Simulation summary

Within PET-OMat-S (machine-learned potential), the lithium ytterbium silver antimonide LiYbAg2Sb2 (space group P-3m1, trigonal) is found to have an incompressibility of 62 GPa. Within PET-MAD-S 1.6 (machine-learned potential), LaPdAl2 (space group Cmcm) is found to have an incompressibility of 78 GPa. intermetallic BaGa3Al (space group I4mm, tetragonal) was studied in MACE-MPA-0 (machine-learned potential), where its incompressibility equals 48 GPa. SrCaMgGa7 (space group P-4m2) (2 + 2 superlattice) was studied in PET-OMat-S (machine-learned potential), where its incompressibility equals 46 GPa. the barium strontium zirconium arsenide BaSrZr2As4 (space group P-3m1, trigonal) (SL with (m, n) = (2, 2)) was studied in SevenNet-0 (machine-learned potential), where its incompressibility equals 57 GPa. Within SevenNet-l3i5 (machine-learned potential), Cu2AuNiPt2Fe2 (space group P-4m2, tetragonal) (SL with (m, n) = (1, 1)) is found to have an incompressibility of 163 GPa. In experiments on Ag (Fm-3m), the bulk modulus is 100.7 GPa (300 K). Within HSE06, 2H-Ag is found to have an incompressibility of 88 GPa. Within SevenNet-l3i5 (machine-learned potential), intermetallic TaNb3Co4 (space group I4mm, tetragonal) (remark: doubtful: it relaxed to a cell whose proportions differ from the given one's by over 8%) is found to have an incompressibility of 266 GPa.